Compound & Space group & Case & Functional & Result \\
\hline
YFeCrSi₂(100) slab & I4̄m2 & 5.8 Å slab & WC & net magnetic moment μ 0.7 μ_B/atom \\
tiemannite (mercury selenide) & - & S_Se, 1-in-27 replacement & PBEsol & substitutional energy 0.0 eV \\